Relaxed structures from a DFT study of F on Se's site in Zn4SeS3 (P-43m)

They can include metastable forms and reference structures, such as a clean host or a free molecule. Learned potentials proposed many of the starting structures, and made any amorphous part.

A periodic cell (FS36Se11Zn48, charge -1), relaxed in r2SCAN:
96
Lattice="5.4591 10.9182 5.4591 5.4591 5.4591 -10.9182 -5.4591 10.9182 -5.4591" pbc="T T T"
S 2.724 10.941 -13.644
Zn 1.42 15.015 -12.352
S 2.677 8.248 -10.896
Se -0.017 10.976 -10.935
S 2.735 13.661 -10.943
Se 0.006 16.393 -10.933
S 2.714 19.113 -10.947
Se 5.452 21.862 -10.915
Zn 4.102 9.484 -9.49
Zn 1.428 12.333 -9.531
Zn -1.384 14.991 -9.526
Zn 4.054 14.989 -9.53
Zn 1.403 17.79 -9.524
Zn 6.833 17.802 -9.527
Zn 4.037 20.447 -9.547
S 5.522 8.031 -8.369
S 5.434 24.662 -8.269
S -0.014 8.214 -8.173
S 2.74 10.917 -8.201
S -2.699 10.96 -8.183
S 5.443 13.649 -8.2
S 0.055 13.694 -8.199
S 2.742 16.404 -8.188
S 8.147 16.383 -8.213
S 0.008 19.121 -8.18
S 5.437 19.136 -8.191
S 2.728 21.861 -8.201
S 2.684 5.48 -8.148
Zn 6.816 9.418 -6.994
Zn 4.111 6.893 -6.919
Zn 1.404 9.54 -6.853
Zn 4.054 12.315 -6.857
Zn -1.364 12.371 -6.893
Zn 6.836 14.983 -6.871
Zn 6.833 20.481 -6.859
Zn 4.067 23.303 -6.904
Zn 1.411 15.027 -6.833
Zn 4.048 17.811 -6.838
Zn 9.398 17.767 -6.809
Zn 1.406 20.469 -6.849
S 2.724 2.746 -5.456
S 2.744 8.183 -5.481
Se 0.005 10.934 -5.455
Se 5.465 10.864 -5.519
S 8.137 13.627 -5.479
S -2.687 13.656 -5.475
S 2.736 13.66 -5.453
Se 5.451 16.399 -5.454
Se -0.008 5.446 -5.428
S -2.703 8.211 -5.433
Se 0.044 16.438 -5.391
F 9.762 16.42 -5.428
S 2.722 19.142 -5.435
Zn -4.04 11.784 -4.627
Zn 1.429 6.85 -4.062
Zn 4.059 9.51 -4.076
Zn 1.399 12.325 -4.053
Zn 6.82 12.29 -4.091
Zn -1.403 14.981 -4.073
Zn 9.39 15.022 -4.094
Zn -1.368 9.499 -4.019
Zn 4.048 15.008 -4.048
Zn 6.843 17.803 -4.036
Zn 4.055 20.481 -4.042
Zn 1.36 17.923 -3.932
S 2.751 5.459 -2.717
S 0.053 8.179 -2.71
S -2.707 10.915 -2.746
S 2.737 10.915 -2.735
S 5.438 13.64 -2.74
S 0.014 13.669 -2.722
S -2.717 16.383 -2.723
S 2.727 16.417 -2.715
S -0.017 2.669 -2.645
S 0.053 19.291 -2.549
Zn 1.431 4.043 -1.373
Zn -1.373 6.859 -1.396
Zn 4.087 6.855 -1.373
Zn 1.43 9.52 -1.373
Zn -1.417 12.32 -1.432
Zn 4.042 12.316 -1.391
Zn 1.407 15.01 -1.389
Zn 6.83 14.967 -1.391
Zn -1.373 17.831 -1.423
Zn 4.05 17.802 -1.359
Zn 1.419 20.978 -0.884
Se 0.013 5.458 0.01
S 2.759 8.197 0.028
Se -0.004 10.93 -0.01
Se 5.451 10.933 0.015
S 2.731 13.665 0.012
Zn 1.415 6.857 1.409
Zn 6.872 12.313 1.425
Zn 1.411 17.819 1.38
Zn 4.094 9.508 1.458
Zn 4.073 14.957 1.455

A periodic cell (FS18Se5Zn24, charge +1), relaxed in HSE06:
48
Lattice="-5.4591 -5.4591 5.4591 -5.4591 5.4591 5.4591 -5.4591 0 -10.9182" pbc="T T T"
Zn -6.878 1.378 -6.847
S -8.199 -2.739 -5.503
Se -5.465 0.004 -5.455
S -8.213 2.755 -5.456
Zn -6.86 -1.397 -4.065
Zn -9.539 1.394 -4.059
Zn -9.346 -3.88 -3.896
S -10.939 2.811 -2.827
S -10.947 -2.741 -2.741
S -8.206 -0.008 -2.745
S -2.725 -0.027 -2.7
S -5.47 2.714 -2.731
Zn -12.284 1.435 -1.458
Zn -6.85 -4.08 -1.396
Zn -9.507 -1.406 -1.389
Zn -4.103 -1.412 -1.412
Zn -6.871 1.38 -1.396
Zn -9.55 4.048 -1.401
F -0.423 -0.066 -0.058
S -8.19 -2.76 -0.001
Se -10.919 0.021 -0.042
Se -5.49 -0.029 0.024
S -8.204 2.727 -0.017
Zn -1.394 -1.3 1.269
Zn -9.51 -4.07 1.423
Zn -6.862 -1.462 1.438
Zn -12.279 -1.391 1.377
Zn -9.514 1.389 1.395
Zn -4.098 1.392 1.399
Zn -6.888 4.075 1.369
S -13.665 -0.028 2.704
S -8.195 -0.026 2.726
S -2.718 0.002 2.693
S -10.939 2.708 2.712
S -5.507 2.74 2.736
S -5.477 -2.826 2.803
Zn -3.954 3.928 3.907
Zn -4.076 -1.4 4.015
Zn -9.504 -1.44 4.054
Zn -6.895 1.377 4.066
Zn -6.846 -4.189 4.158
Se -10.901 -0.018 5.447
Se -5.457 -0.004 5.441
S -8.192 2.752 5.441
S -8.172 -2.784 5.474
Zn -6.867 -1.395 6.825
Zn -9.534 1.42 6.837
S -8.204 0.013 8.185

A periodic cell (FS18Se5Zn24, net moment 1 μB), relaxed in HSE06 with forces of up to 0.12 eV/Å left:
48
Lattice="-5.4591 -5.4591 5.4591 -5.4591 5.4591 5.4591 -5.4591 0 -10.9182" pbc="T T T"
Zn -6.843 1.413 -6.904
S -8.178 -2.758 -5.522
Se -5.467 -0.007 -5.481
S -8.173 2.736 -5.481
Zn -9.501 -4.323 -4.333
Zn -6.877 -1.424 -4.089
Zn -9.497 1.399 -4.096
Zn -12.303 -1.433 -4.045
S -10.864 -2.877 -2.882
S -10.913 2.808 -2.85
S -13.625 0.013 -2.738
S -8.196 -0.022 -2.748
S -2.763 -0.029 -2.723
S -5.451 2.713 -2.718
Zn -9.538 -1.488 -1.486
Zn -12.267 1.444 -1.481
Zn -6.871 -4.07 -1.428
Zn -4.104 -1.408 -1.387
Zn -6.87 1.377 -1.396
Zn -9.513 4.058 -1.424
Zn -14.971 -1.136 -1.158
Se -10.9 -0.019 -0.076
S -8.195 -2.749 -0.013
F -0.685 -0.021 -0.019
S -8.187 2.735 -0.002
Se -5.468 0.01 0.056
Zn -1.465 -1.328 1.332
Zn -9.53 -4.072 1.39
Zn -6.861 -1.453 1.428
Zn -12.283 -1.418 1.375
Zn -9.518 1.369 1.371
Zn -6.85 4.038 1.434
Zn -4.115 1.474 1.487
S -13.628 -0.043 2.694
S -8.18 -0.012 2.73
S -2.76 0.008 2.726
S -10.924 2.716 2.702
S -5.49 -2.821 2.806
S -5.427 2.855 2.879
Zn -6.936 -4.133 4.127
Zn -9.519 -1.405 4.068
Zn -4.078 -1.413 4.058
Zn -6.861 1.423 4.059
S -8.21 -2.744 5.489
Se -10.946 -0.01 5.456
Se -5.476 0.003 5.456
S -8.217 2.728 5.467
Zn -9.534 1.378 6.867

A periodic cell (FS18Se5Zn24, charge -1), relaxed in HSE06:
48
Lattice="-5.4591 -5.4591 5.4591 -5.4591 5.4591 5.4591 -5.4591 0 -10.9182" pbc="T T T"
Zn -6.82 1.428 -6.947
Zn -9.512 -1.427 -6.828
S -8.111 -2.721 -5.511
Se -5.446 0.003 -5.514
S -8.12 2.731 -5.503
Zn -9.476 -4.492 -4.514
Zn -6.836 -1.403 -4.094
Zn -9.469 1.425 -4.14
Zn -12.277 -1.452 -4.028
S -10.814 -2.91 -2.928
S -10.875 2.835 -2.864
S -8.185 -0.015 -2.765
S -2.774 -0.032 -2.765
S -13.578 -0.011 -2.724
S -5.425 2.7 -2.72
Zn -9.539 -1.507 -1.525
Zn -12.247 1.475 -1.507
Zn -6.838 -4.071 -1.406
Zn -4.076 -1.408 -1.385
Zn -6.854 1.36 -1.399
Zn -9.463 4.084 -1.443
Zn -14.86 -0.773 -0.779
F -1.093 -0.071 -0.063
Se -10.895 -0.031 -0.098
S -8.176 -2.734 -0.021
S -8.184 2.709 -0.015
Se -5.452 0.003 0.06
Zn -1.518 -1.367 1.345
Zn -9.519 -4.073 1.358
Zn -6.845 -1.452 1.438
Zn -12.271 -1.43 1.388
Zn -9.517 1.35 1.358
Zn -6.839 3.993 1.447
Zn -4.141 1.501 1.523
S -13.566 -0.016 2.72
S -8.18 -0.015 2.735
S -2.779 0.007 2.739
S -10.9 2.711 2.707
S -5.487 -2.828 2.821
S -5.432 2.868 2.889
Zn -6.832 1.434 4.041
Zn -6.991 -4.114 4.11
Zn -9.522 -1.392 4.081
S -8.231 -2.722 5.503
Se -10.934 -0.017 5.491
Se -5.464 -0.009 5.458
S -8.251 2.674 5.462
Zn -9.512 1.33 6.918

A periodic cell (FS18Se5Zn24, net moment 1 μB), relaxed in HSE06:
48
Lattice="-5.4591 -5.4591 5.4591 -5.4591 5.4591 5.4591 -5.4591 0 -10.9182" pbc="T T T"
S -8.134 0.021 -8.219
Zn -9.471 -1.381 -6.851
Zn -6.867 1.463 -6.843
S -8.195 -2.736 -5.455
Se -10.911 0.015 -5.452
S -8.237 2.803 -5.451
Se -5.465 0.033 -5.446
Zn -9.656 -4.194 -4.187
Zn -6.863 -1.403 -4.061
Zn -9.509 1.415 -4.05
Zn -12.307 -1.383 -4.012
S -10.909 2.803 -2.781
S -10.905 -2.731 -2.729
S -5.445 -2.715 -2.725
S -13.674 0.023 -2.682
S -8.177 0.013 -2.721
S -2.704 0.005 -2.708
Zn -6.843 -4.058 -1.402
Zn -9.506 -1.404 -1.399
Zn -4.053 -1.388 -1.391
Zn -6.851 1.411 -1.384
Zn -12.3 1.461 -1.409
Zn -9.509 4.105 -1.4
S -8.167 -2.728 0.013
Se -10.901 0.028 -0.01
Se -5.452 0.003 0.03
S -8.187 2.754 0.003
Zn -1.313 -1.295 1.299
Zn -9.505 -4.048 1.417
Zn -12.309 -1.36 1.412
Zn -6.836 -1.427 1.439
Zn -9.503 1.407 1.407
Zn -4.052 1.423 1.422
Zn -6.849 4.07 1.401
S -10.908 -2.716 2.741
S -13.646 0.024 2.726
S -8.172 -0.006 2.741
S -5.431 -2.77 2.795
S -5.449 2.758 2.757
Zn -6.783 -4.152 4.131
Zn -9.478 -1.424 4.081
Zn -6.854 1.41 4.065
F -5.827 5.097 5.064
S -8.122 -2.766 5.482
Se -10.883 0.002 5.469
S -8.152 2.768 5.471
Zn -9.49 1.427 6.862
Zn -9.613 -1.306 9.589

A periodic cell (FS18Se5Zn24, charge +1), relaxed in DD-RSH-CAM:
48
Lattice="-5.4591 -5.4591 5.4591 -5.4591 5.4591 5.4591 -5.4591 0 -10.9182" pbc="T T T"
Zn -6.887 1.386 -6.842
S -8.207 -2.743 -5.509
Se -5.469 0.007 -5.453
S -8.221 2.767 -5.452
Zn -6.866 -1.404 -4.07
Zn -9.54 1.397 -4.059
Zn -9.384 -3.911 -3.932
S -10.942 2.825 -2.838
S -10.953 -2.744 -2.746
S -8.211 -0.012 -2.748
S -2.711 -0.024 -2.685
S -5.471 2.71 -2.729
Zn -12.285 1.446 -1.47
Zn -6.856 -4.09 -1.403
Zn -9.509 -1.416 -1.392
Zn -4.109 -1.412 -1.413
Zn -6.872 1.373 -1.396
Zn -9.553 4.048 -1.4
F -0.388 -0.058 -0.052
Se -10.923 0.024 -0.054
S -8.19 -2.768 -0.001
Se -5.491 -0.029 0.034
S -8.204 2.726 -0.017
Zn -1.361 -1.269 1.24
Zn -9.505 -4.076 1.431
Zn -6.862 -1.472 1.443
Zn -12.274 -1.391 1.376
Zn -9.514 1.384 1.393
Zn -4.101 1.399 1.41
Zn -6.887 4.08 1.367
S -13.675 -0.033 2.693
S -8.195 -0.029 2.728
S -2.706 0 2.685
S -10.941 2.702 2.709
S -5.511 2.75 2.744
S -5.48 -2.835 2.811
Zn -3.991 3.967 3.944
Zn -4.07 -1.398 4.005
Zn -9.498 -1.451 4.058
Zn -6.897 1.378 4.068
Zn -6.809 -4.215 4.188
Se -10.892 -0.015 5.445
Se -5.455 -0.008 5.44
S -8.184 2.767 5.442
S -8.163 -2.797 5.474
Zn -6.876 -1.392 6.828
Zn -9.527 1.43 6.836
S -8.212 0.014 8.19

A periodic cell (FS18Se5Zn24, net moment 1 μB), relaxed in DD-RSH-CAM:
48
Lattice="-5.4591 -5.4591 5.4591 -5.4591 5.4591 5.4591 -5.4591 0 -10.9182" pbc="T T T"
Zn -6.844 1.413 -6.914
S -8.179 -2.763 -5.517
Se -5.475 -0.005 -5.482
S -8.165 2.742 -5.486
Zn -9.518 -4.35 -4.369
Zn -6.878 -1.423 -4.086
Zn -9.499 1.407 -4.102
Zn -12.301 -1.442 -4.041
S -10.851 -2.895 -2.9
S -10.906 2.831 -2.853
S -8.199 -0.015 -2.751
S -13.632 -0.005 -2.729
S -2.753 -0.027 -2.712
S -5.447 2.706 -2.724
Zn -9.539 -1.497 -1.498
Zn -12.269 1.452 -1.496
Zn -6.877 -4.078 -1.429
Zn -4.117 -1.401 -1.389
Zn -6.864 1.37 -1.393
Zn -9.506 4.066 -1.416
Zn -14.987 -1.112 -1.12
Se -10.905 -0.023 -0.096
S -8.196 -2.749 -0.014
F -0.696 -0.02 -0.015
S -8.187 2.724 0
Se -5.469 0.013 0.076
Zn -1.451 -1.31 1.305
Zn -9.524 -4.082 1.39
Zn -6.863 -1.458 1.437
Zn -12.276 -1.416 1.375
Zn -9.526 1.36 1.366
Zn -6.851 4.046 1.427
Zn -4.122 1.49 1.505
S -13.64 -0.033 2.68
S -8.177 0 2.737
S -2.76 0.004 2.718
S -10.928 2.707 2.705
S -5.497 -2.835 2.814
S -5.43 2.888 2.893
Zn -9.515 -1.404 4.064
Zn -4.074 -1.421 4.051
Zn -6.851 1.429 4.066
Zn -6.92 -4.155 4.158
S -8.214 -2.746 5.492
Se -10.931 -0.005 5.457
Se -5.468 -0.012 5.456
S -8.225 2.735 5.457
Zn -9.526 1.379 6.873

A periodic cell (FS18Se5Zn24, net moment 1 μB), relaxed in DD-RSH-CAM:
48
Lattice="-5.4591 -5.4591 5.4591 -5.4591 5.4591 5.4591 -5.4591 0 -10.9182" pbc="T T T"
S -8.119 0.013 -8.226
Zn -9.47 -1.384 -6.863
Zn -6.872 1.469 -6.843
S -8.242 2.817 -5.456
S -8.208 -2.744 -5.447
Se -10.904 -0.003 -5.448
Se -5.481 0.031 -5.444
Zn -9.666 -4.191 -4.195
Zn -6.867 -1.41 -4.054
Zn -9.512 1.422 -4.055
Zn -12.316 -1.39 -4.013
S -10.912 2.818 -2.785
S -10.897 -2.736 -2.74
S -13.682 0.01 -2.671
S -8.183 0.017 -2.727
S -2.696 0.014 -2.696
Zn -6.846 -4.063 -1.406
Zn -9.498 -1.41 -1.399
Zn -4.054 -1.381 -1.389
Zn -6.849 1.406 -1.379
Zn -12.304 1.464 -1.422
Zn -9.514 4.105 -1.394
S -8.163 -2.734 0.019
Se -10.909 0.024 -0.031
Se -5.451 0.01 0.045
S -8.186 2.751 0.004
Zn -1.275 -1.26 1.261
Zn -9.503 -4.056 1.423
Zn -12.305 -1.362 1.408
Zn -6.833 -1.43 1.448
Zn -9.505 1.398 1.4
Zn -4.05 1.43 1.437
Zn -6.85 4.08 1.399
S -10.91 -2.718 2.741
S -13.662 0.028 2.71
S -8.169 0.003 2.745
S -10.897 2.737 2.737
S -5.436 -2.784 2.801
S -5.455 2.77 2.759
Zn -9.472 -1.427 4.079
Zn -6.847 1.411 4.074
Zn -6.749 -4.185 4.168
F -5.843 5.083 5.045
S -8.117 -2.779 5.476
Se -10.874 0.01 5.462
S -8.148 2.779 5.47
Zn -9.478 1.431 6.86
Zn -9.651 -1.275 9.619

A periodic cell (FS18Se5Zn24, charge -1), relaxed in HSE06:
48
Lattice="-5.4591 -5.4591 5.4591 -5.4591 5.4591 5.4591 -5.4591 0 -10.9182" pbc="T T T"
Zn -6.81 1.425 -6.936
Zn -9.509 -1.43 -6.82
S -8.119 -2.748 -5.512
Se -5.437 -0.01 -5.508
S -8.115 2.729 -5.502
Zn -9.49 -4.552 -4.565
Zn -6.845 -1.412 -4.103
Zn -9.455 1.417 -4.137
Zn -12.268 -1.441 -4.021
S -10.817 -2.917 -2.931
S -10.872 2.824 -2.866
S -8.17 -0.013 -2.756
S -2.779 -0.029 -2.764
S -13.579 -0.004 -2.727
Zn -9.537 -1.509 -1.537
Zn -12.24 1.461 -1.503
Zn -9.459 4.083 -1.451
Zn -6.842 -4.071 -1.417
Zn -4.073 -1.408 -1.379
Zn -6.84 1.367 -1.393
Zn -14.923 -0.828 -0.835
Se -10.875 -0.034 -0.093
S -8.178 -2.73 -0.027
F -1.174 -0.056 -0.048
S -8.176 2.719 -0.012
Se -5.444 0.003 0.068
Zn -9.519 -4.069 1.356
Zn -6.842 -1.452 1.435
Zn -12.269 -1.424 1.381
Zn -1.518 -1.362 1.364
Zn -9.506 1.357 1.361
Zn -4.13 1.513 1.53
Zn -6.836 4.006 1.455
S -10.879 -2.751 2.735
S -13.569 -0.014 2.706
S -8.168 -0.008 2.738
S -10.9 2.718 2.703
S -5.485 -2.824 2.825
S -2.784 0.017 2.753
S -5.416 2.893 2.915
Zn -6.997 -4.102 4.112
Zn -9.518 -1.385 4.078
Zn -6.828 1.442 4.056
S -8.23 -2.703 5.511
Se -10.94 -0.022 5.485
Se -5.459 -0.003 5.457
S -8.247 2.675 5.474
Zn -9.517 1.328 6.914

A periodic cell (FS18Se5Zn24, charge -1), relaxed in DD-RSH-CAM:
48
Lattice="-5.4591 -5.4591 5.4591 -5.4591 5.4591 5.4591 -5.4591 0 -10.9182" pbc="T T T"
Zn -6.812 1.426 -6.949
Zn -9.504 -1.438 -6.826
S -8.121 -2.746 -5.495
Se -5.448 -0.006 -5.513
S -8.125 2.735 -5.518
Zn -9.539 -4.517 -4.538
Zn -6.839 -1.408 -4.093
Zn -9.465 1.424 -4.145
Zn -12.276 -1.455 -4.026
S -10.8 -2.926 -2.948
S -10.87 2.839 -2.866
S -8.183 -0.008 -2.766
S -2.77 -0.018 -2.759
S -13.582 -0.025 -2.712
S -5.428 2.706 -2.723
Zn -9.535 -1.513 -1.538
Zn -12.247 1.469 -1.505
Zn -6.843 -4.072 -1.413
Zn -4.071 -1.393 -1.375
Zn -6.848 1.358 -1.396
Zn -9.453 4.086 -1.442
Zn -14.966 -0.84 -0.842
F -1.136 -0.072 -0.057
Se -10.888 -0.04 -0.109
S -8.173 -2.726 -0.019
S -8.171 2.711 -0.004
Se -5.443 0.019 0.08
Zn -1.491 -1.346 1.327
Zn -9.521 -4.071 1.355
Zn -12.279 -1.42 1.377
Zn -6.838 -1.449 1.445
Zn -9.523 1.349 1.353
Zn -4.126 1.519 1.544
Zn -6.833 4.009 1.457
S -13.583 0 2.698
S -8.167 0.007 2.735
S -2.771 0.003 2.745
S -10.893 2.717 2.714
S -5.486 -2.837 2.823
S -5.407 2.912 2.93
Zn -6.96 -4.139 4.139
Zn -9.516 -1.381 4.074
Zn -6.818 1.443 4.057
S -8.231 -2.72 5.497
Se -10.934 -0.015 5.485
Se -5.458 -0.02 5.459
S -8.248 2.675 5.47
Zn -9.507 1.321 6.92

A periodic cell (FS18Se5Zn24, atomic moments summing to 0.5 μB), relaxed in r2SCAN with forces of up to 0.12 eV/Å left:
48
Lattice="-5.4591 -5.4591 5.4591 -5.4591 5.4591 5.4591 -5.4591 0 -10.9182" pbc="T T T"
Zn -6.853 1.383 -6.866
S -8.168 -2.742 -5.487
Se -10.902 -0.002 -5.452
Se -5.436 -0.011 -5.463
S -8.162 2.732 -5.461
Zn -9.436 -4.128 -4.121
Zn -12.302 -1.417 -4.06
Zn -6.853 -1.406 -4.069
Zn -9.514 1.421 -4.055
S -10.947 2.854 -2.875
S -10.887 -2.817 -2.8
S -13.617 0.01 -2.728
S -8.192 -0.013 -2.731
S -2.749 -0.037 -2.695
S -5.453 2.707 -2.704
Zn -12.267 1.474 -1.484
Zn -6.853 -4.075 -1.395
Zn -9.513 -1.449 -1.423
Zn -4.094 -1.414 -1.379
Zn -6.859 1.365 -1.366
Zn -9.526 4.035 -1.429
Zn -14.912 -1.334 -1.34
Se -10.911 0.01 -0.053
S -8.182 -2.754 0.011
F -15.684 -0.014 0.014
S -8.187 2.733 0.004
Se -5.473 -0.022 0.078
Zn -1.398 -1.129 1.154
Zn -9.506 -4.075 1.422
Zn -12.271 -1.408 1.391
Zn -9.503 1.376 1.397
Zn -6.869 4.062 1.426
Zn -6.844 -1.487 1.482
Zn -4.111 1.446 1.485
S -13.618 -0.031 2.723
S -8.182 -0.022 2.75
S -2.752 0.012 2.737
S -10.925 2.71 2.719
S -5.474 2.805 2.847
S -5.51 -2.872 2.877
Zn -4.073 -1.431 4.047
Zn -9.506 -1.426 4.086
Zn -6.884 1.394 4.1
Zn -6.876 -4.32 4.334
S -8.205 -2.755 5.519
Se -10.91 -0.011 5.481
S -8.206 2.742 5.479
Zn -9.532 1.415 6.902
